Simulation summary

pristine molybdenum (110) substrate, C atom (bonded to H, 2 C and Ru; one of 4 alike) of intact adsorbed (benzene)(1,3-cyclohexadiene)ruthenium, adsorbed at an areal density of 0.89/nm² by r2SCAN ΔSCF on r2SCAN+rVV10 geometries (remark: its lab check passed, but had no case like this; partly dissociated, with a bond stretched by over 18%) → binding energy of the C 1s photoemission line (zero at the Fermi level, calibrated using one measured line) 284.46 eV
Si(111), with one H on each top Si atom, etch step (*Si)GeH(OH)2 → *Si(OH) + GeH(OH)(g) (GeH(OH) leaving), 1.15 nm² cell by r2SCAN+rVV10 (remark: its k-points omit Γ, so the gap may be too wide) → slab LUMO energy vs. vacuum after reaction, with any gas-phase product removed -3.56 eV
Si₂N₂O on (001)-oriented Si, Si dangling bond (backed by three Si, a centre of the Pb family) near the interface, 0.9 Å on the silicon side of interface no. 1 by DFT (r2SCAN) (remark: one site in one model; shallow levels aren't counted) → thermodynamically stable charge state across the entire band gap of Si 0.00 e
the asymmetric 64° grain boundary (-2 1 -15)/(6 -3 5) in D022 Al3Ti by PBEsol + Landauer transport (remark: the same calculation in r2SCAN missed its lab check on pure metals' clean boundaries; a form of nearly equal energy has another resistance) → area-specific resistance 2.87 fΩ m², average reflection probability R for electrons incident from the (2̄ 1 1̄5) grain 58.9 %, average reflection probability R for electrons incident from the (6 3̄ 5) grain 60.3 %, G/A (Landauer) 0.2076 ×10¹⁵ S/m²
O-covered TiN(111) (1 ML O in the sites the next N layer would occupy), 1/3 of the O carrying H, reaction O-H* + HfCl4 → O-HfCl3* + HCl, surface cell area 0.93 nm² by RPBE//r2SCAN+rVV10 (remark: r2SCAN+rVV10 missed its lab check on barriers; a higher saddle may lie on the way; includes a surface proton's move; other bonds change too) → activation barrier relative to the adsorbed state 0.56 eV
reaction of TaCl₅ with CH₃OH to form Ta(CH₃O)Cl₄ and HCl in the gas phase by PW6B95-D3(BJ)//ωB97X-D3(BJ) (remark: the same calculation in ωB97M-V missed its lab check on activation energies) → enthalpic barrier at 298 K from infinitely separated reactants along the singlet reaction path -7.9 kJ mol⁻¹
a-In–Ga–Zn–O with cation ratio In:Ga:Zn = 1:1:2, In atom (bonded to 5 O at 2.08 to 2.27 Å), quenched structure 3, no defects by DFT (r2SCAN) (remark: such values missed their lab check, which had only other elements; a learned potential made the glass) → C_Q(¹¹⁵In) -105 MHz, asymmetry η_Q of the quadrupole coupling tensor 0.73
SiBr₄/β-Si₃N₄(0001) with 6.0 NH₂ and 6.0 NH per nm², molecular adsorbate, areal density 0.67 nm⁻² by ωB97M-V//r2SCAN+rVV10 (remark: not checked against measurements) → electronic adsorption energy ΔE_ads, exothermic negative -0.48 eV
amorphous InGaZnO₄ with a low mass density of 5.24 g cm⁻³, O vacancy holding two H (charge +1; as two H on metals; the missing O was bonded to 2 Ga and 2 Zn; nearest metals Ga at 1.8 Å, Zn at 2.1 Å, Ga at 2.7 Å, Zn at 3.0 Å and Zn at 3.6 Å) by DFT (r2SCAN) (remark: not checked against measurements; a learned potential made the glass; the structure isn't a minimum in HSE06; this form is never the stable one in HSE06) → root-mean-square width of the entire electron spin resonance spectrum arising from indium, gallium and hydrogen hyperfine interactions 16.1 mT, RMS field spread σ_B of the whole In, Ga and H EPR hyperfine pattern about its center of gravity (largest single-nucleus contribution excluded) 6.9 mT, participation ratio (PR) of the spin density as a fraction of a roughly 170-atom cell 0.036
zinc blende Ga0.75Sc0.25N with La on 2.08% of the cation sites, stress-free, one quasi-random Ga35Sc12LaN48 cell by DFT-LDA (remark: not checked against measurements) → a lattice parameter 4.565 angstrom
amorphous oxide of In and Ga in the atomic ratio 1:1, In atom (neighbours O at 2.12, 2.13, 2.18, 2.19 and 2.29 Å; nearest metal Ga at 3.06 Å; 5.94 Å from the defect) at an O vacancy holding one H (charge 0; as H on metal; the missing O was bonded to 3 In; nearest metals In at 1.9 Å, In at 2.1 Å, Ga at 3.2 Å, In at 3.3 Å and In at 3.5 Å) by DFT (r2SCAN) (remark: not checked against measurements; a learned potential made the glass; it may ionize in a larger cell; this method's Ga and In couplings were 30 to 70% too small in two measured radicals; the isotropic part lacks core polarization; this form is never the stable one in HSE06) → A_iso(¹¹⁵In) 126 MHz, ¹¹⁵In HFCC (smallest-magnitude principal component) 125 MHz, ¹¹⁵In hyperfine coupling tensor principal component (intermediate in magnitude) 126 MHz, principal value of A(¹¹⁵In) with the largest magnitude 126 MHz
single Ta adatom on clean AlN(101̄0) by transition-state theory on PBEsol with r2SCAN+rVV10's prefactor (remark: the same calculation in r2SCAN+rVV10 missed its lab check on barriers; assumes that the spin changes freely along the path) → adatom hop rate per path along the easy diffusion direction at 25 °C 0.00013 s⁻¹, adatom hop rate per path along the easy diffusion direction at 100 °C 0.29 s⁻¹, adatom hop rate per path along the easy diffusion direction at 250 °C 1800 s⁻¹, adatom hop rate per path along the easy diffusion direction at 400 °C 230000 s⁻¹
gas-phase reaction Mg(acac)2(SMe2) → Mg(acac)2 + Me2S, acac: acetylacetonato by PBE0-D3(BJ) (remark: not checked against measurements) → bond dissociation enthalpy (BDE) at 298 K 35.4 kJ mol⁻¹, ΔS_rxn at 298 K and 1 bar 147 J/(mol K)
Y/Ta co-substituted Pca2₁ ZrO₂ (Y on 3.12% of cation sites, Ta on 3.12% of cation sites), zero stress, single Zr₃₀YTaO₆₄ SQS cell, homogeneous polarization switching with polar and spacer layers interchanged by r2SCAN+rVV10 (remark: this method missed its lab check; another path to the same state is lower; real films switch at far lower fields) → intrinsic coercive field for forward switching, from the steepest slope of the energy path 15.3 MV/cm, intrinsic coercive field from max. dE/dP along the path, backward switching 15.1 MV/cm
IrY₃ (No. 62), r2SCAN cell and atomic positions, with b > a > c by r2SCAN with spin–orbit coupling → Sharvin conductance per unit area through the (111) plane 0.109 ×10¹⁵ S/m²
electron-impact ion-pair formation from gas-phase Co(SiCl₃)(CO)₄ yielding Co(CO)₄⁺ and SiCl₃⁻ by PBE0-D3(BJ)//ωB97X-D3(BJ) (remark: not checked against measurements; the double hybrid and the other functionals disagree; a ground state's spin is unsure) → thermochemical threshold at 0 K 7.07 eV
hexagonal gallium nitride, Ir_Ga, net spin moment: 0 μB for charge +2, 1 μB for charge +1 by HSE06 + one-dimensional multiphonon theory (remark: from an extrapolated curve; other routes probably dominate; such values missed their lab check badly, and real capture can be far faster) → electron capture cross section by direct multiphonon emission at room temperature for the defect in charge state +2 3.8e-20 cm², electron capture cross section by direct multiphonon emission at 150 K for the defect in charge state +2 1.4e-20 cm², electron capture cross section by direct multiphonon emission at 450 K for the defect in charge state +2 1.5e-19 cm², nonradiative electron capture coefficient at room temperature, direct multiphonon emission, for a center initially in charge state +2 9.8e-13 cm³/s, local Arrhenius activation energy of the electron-capture cross-section σ_n at about 300 K, trap charge +2 before capture 0.07 eV
one Al atom on free-standing monolayer 1H-WS2 with O in place of one S of the upper face, where it lands from above, in a periodic sheet of 81 atoms by HSE06+rVV10 on r2SCAN+rVV10 geometries (remark: the spin state depends on the k-mesh) → HOMO level, with the atom-side vacuum level as zero -4.07 eV, ε_LUMO relative to E_vac on the atom's side -3.80 eV
SiH₂I* dissociation into SiHI* and H* on the Si-terminated C49-TiSi₂(021) surface (a < c < b) by rev-vdW-DF2 (remark: not checked against measurements) → energy of reaction with all species adsorbed separately -0.20 eV
Ti substituting for Sc at the Σ5 (210)[001] symmetric tilt grain boundary in L12 Al3Sc, most stable site, one solute atom per 1.12 nm² by DFT (r2SCAN) → shortest Ti-Al distance from the solute 2.75 angstrom, V_Voronoi of the Ti solute 17.1 Å³
Gd-substituted wurtzite GaN (25% cation-site substitution), fully relaxed, one Ga₃₆Gd₁₂N₄₈ SQS, uniform switching through the layered hexagonal (P6_3/mmc) structure by HSE06 on r2SCAN+rVV10 geometries (remark: not checked against measurements) → polarization reversal barrier 338.1 meV per formula unit
vacant O site near the interface of (001)-oriented monoclinic HfO₂ on amorphous SiO₂, 2-coordinated site (all Si) in amorphous SiO₂, 1.9 Å away from interface 2 by hybrid DFT (HSE06) (remark: one site in one model; shallow levels aren't counted; a nearby site is lower; a lower state of another sort isn't counted) → lowest-formation-energy charge state at the VBM of monoclinic HfO₂ 2 e, equilibrium charge state q for E_F at the monoclinic HfO₂ CBM 0.00 e
the aqueous cleavage of the Ge-N bond of Ge(OH)3-NHGeH3 (a cluster model of germanium oxynitride) by OH⁻, 3 further explicit waters, etchant at 1 mol/L, associative path by ωB97M-V/SMD//B3LYP-D4 (remark: this method missed its lab check) → electronic energy ΔE of the third reaction intermediate (adduct) measured from the separated reactants -79.4 kJ mol⁻¹, electronic energy ΔE of transition state 4 (Ge–N bond rupture) referenced to the free reactants -68.9 kJ mol⁻¹, electronic energy of the post-reactive complex measured from the reactants at infinite separation -90.6 kJ mol⁻¹
sixfold-coordinated site on ScF₃(100), reaction Sc(CH3)2* + F* + Al(CH3)3(g) → Sc(CH3)3* + AlF(CH3)2(g) at a top Sc atom (originally bonded to 6 F), 1.62 nm² supercell by rev-vdW-DF2//r2SCAN+rVV10 (remark: not checked against measurements) → reaction energy of the ligand uptake step 0.91 eV